First-principles data

[r²SCAN] Mn7Os3 (space group P21, #4): E_form = -0.1 eV/atom
[r2SCAN+rVV10] Sc4S3 (space group Cmmm, #65): E_form = -1.8 eV/atom
[r²SCAN] MgNbN2 (space group I41/amd, #141): E_form = -1.2 eV/atom
[r2SCAN+rVV10] Zr13Se24 (space group R-3): E_form = -1.6 eV/atom
[r²SCAN] Sr2ZnMoO6 (space group I4/m): E_form = -2.6 eV/atom
[r²SCAN] Sr3Ru4Ge4 (space group I-43m, #217): E_form = -0.5 eV/atom
[r2SCAN+U] AlMoO4 (space group Cmmm, #65): E_form = -2.6 eV/atom
[r2SCAN+rVV10] Cd3TeS2 (space group Cmc21): E_form = -0.7 eV/atom